When HfSTe (P-6m2) is calculated with PBE+D3(BJ), the density of states within about 0.2 eV of the Fermi level is 0.511 states/eV per atom.
When diamond cubic Sn (+0.8% [001] uniaxial strain) is calculated with PW91, the density of states within about 0.2 eV of the Fermi level is 0.065 states/eV per atom.
We ran PBE on FeCo2Ni4Au (Pmm2) (+2% biaxial strain in the (100) plane, other dimensions held) and found that its density of states within about 0.2 eV of the Fermi level is 1.043 states/eV per atom, its spin polarisation near the Fermi level is -68.82 % and its largest spin moment on one atom is 2.739 μB.
When Cd3Al2Ge3C2 (P-6m2) (pressure: 3 GPa) is calculated with r2SCAN, the density of states within about 0.2 eV of the Fermi level is 0.435 states/eV per atom.
When TaSnSe4 (tantalum tin selenide) (P-3m1) (under biaxial strain of +3% in the (0001) plane, other dimensions fixed) is calculated with optB88-vdW, the density of states within about 0.2 eV of the Fermi level is 0.465 states/eV per atom, the energy relative to the unstrained cell is 19.66 meV/atom and the mean in-plane stress, positive in tension is 3.748 GPa.
When TaOsHgZn (P4mm) (at 8 GPa) is calculated with PBEsol, the density of states within about 0.2 eV of the Fermi level is 0.502 states/eV per atom and the mean Fermi velocity is 4.495 10⁵ m/s.
We ran PBE on a sheet of HfSnSe4 (-1% uniaxial strain along a shortest lattice vector) and found that its density of states within about 0.2 eV of the Fermi level is 0.191 states/eV per atom and its uniaxial stress, positive in tension is -0.631 N/m.
We ran r²SCAN+SOC on the Li-Cd compound Li3Cd (Fm-3m) and found that its density of states within about 0.2 eV of the Fermi level is 0.427 states/eV per atom and its mean Fermi velocity is 8.264 10⁵ m/s.